Calculations on Ca₄NpN₄ (C2/m) with DFT-r2SCAN yield an enthalpy of formation of -1.3 eV atom⁻¹. Calculations on Li₃MnAsO₆ (C2) with r2SCAN+U yield an enthalpy of formation of -2.0 eV atom⁻¹. Calculations on Ca₂Hf₃S₈ (C2/m) with DFT-r2SCAN yield an enthalpy of formation of -2.0 eV atom⁻¹. With DFT-r2SCAN, we obtain for Mg₆AgIn₅ (Cmmm) an enthalpy of formation of -0.1 eV atom⁻¹. Calculations on HgBi2 (I4/mmm) with r2SCAN+rVV10 yield an enthalpy of formation of 0.1 eV atom⁻¹. With DFT-r2SCAN, we obtain for Rh₂GeSi (P2₁/m) an enthalpy of formation of -0.7 eV atom⁻¹. With DFT-r2SCAN, we obtain for Sr₃ScIn₄ (P4/mmm) an enthalpy of formation of -0.5 eV atom⁻¹. With DFT-r2SCAN, we obtain for Ta₄Ru₂N (Fd3̄m) an enthalpy of formation of -0.6 eV atom⁻¹. With DFT-r2SCAN, we obtain for Li₇N₂Cl (R3̄m) an enthalpy of formation of -0.8 eV atom⁻¹. With DFT-r2SCAN, we obtain for TiTa₅Nb₄ (P4/mmm) an enthalpy of formation of 0.0 eV atom⁻¹. Calculations on YCoNi₂Ga₄ (R3̄m) with DFT-r2SCAN yield an enthalpy of formation of -0.5 eV atom⁻¹. Calculations on C₆H₈CoO₄ (C2/c) with r2SCAN+rVV10 yield an enthalpy of formation of -0.6 eV atom⁻¹. Calculations on TaNb₃Ni₂ (Fmm2) with DFT-r2SCAN yield an enthalpy of formation of -0.2 eV atom⁻¹. Calculations on Mn₃Pt₁₂Ag (P4/mmm) with DFT-r2SCAN yield an enthalpy of formation of -0.4 eV atom⁻¹. With r2SCAN+rVV10, we obtain for NpSe₄Br₆ (P1̄) an enthalpy of formation of -0.8 eV atom⁻¹. Calculations on CsCdIBr₂ (P2₁/m) with r2SCAN+rVV10 yield an enthalpy of formation of -1.3 eV atom⁻¹. With DFT-r2SCAN, we obtain for BaNiGa₂ (Cmcm) an enthalpy of formation of -0.5 eV atom⁻¹. With DFT-r2SCAN, we obtain for Ba₂SrMoO₆ (Fm3̄m) an enthalpy of formation of -2.8 eV atom⁻¹. With DFT-r2SCAN, we obtain for FeNi₂GaN (P4/mmm) an enthalpy of formation of -0.2 eV atom⁻¹. With DFT-r2SCAN, we obtain for V₅CrMn₄ (P4/mmm) an enthalpy of formation of -0.2 eV atom⁻¹. Calculations on FeRh₂Pt (Pmm2) with DFT-r2SCAN yield an enthalpy of formation of -0.1 eV atom⁻¹. Calculations on SrCaNi₂ (Amm2) with DFT-r2SCAN yield an enthalpy of formation of 0.0 eV atom⁻¹. With DFT-r2SCAN, we obtain for Zr2CoNi3Si4 (P-4m2) an enthalpy of formation of -0.8 eV atom⁻¹. Calculations on LuPoBr (Pmmn) with r2SCAN+rVV10 yield an enthalpy of formation of -1.6 eV atom⁻¹. With DFT-r2SCAN, we obtain for Y₂Pt₃AgSi₄ (P4̄m2) an enthalpy of formation of -1.0 eV atom⁻¹. With r2SCAN+rVV10, we obtain for TlMnSbS₃ (P2₁/m) an enthalpy of formation of -0.6 eV atom⁻¹. Calculations on Zr₄GaSnN₂ (P6̄m2) with DFT-r2SCAN yield an enthalpy of formation of -1.2 eV atom⁻¹. With DFT-r2SCAN, we obtain for Sc4RuGa12 (Im-3m) an enthalpy of formation of -0.5 eV atom⁻¹. Calculations on PtS₂Cl₆ (P1̄) with r2SCAN+rVV10 yield an enthalpy of formation of -0.5 eV atom⁻¹. Calculations on C₁₀H₂₂O₂Sn (P1̄) with r2SCAN+rVV10 yield an enthalpy of formation of -0.3 eV atom⁻¹. With r2SCAN+rVV10, we obtain for Cs2SeBr4Cl2 (I4/mmm) an enthalpy of formation of -1.2 eV atom⁻¹. Calculations on Nb₂NiS₄ (Pnnm) with DFT-r2SCAN yield an enthalpy of formation of -1.1 eV atom⁻¹.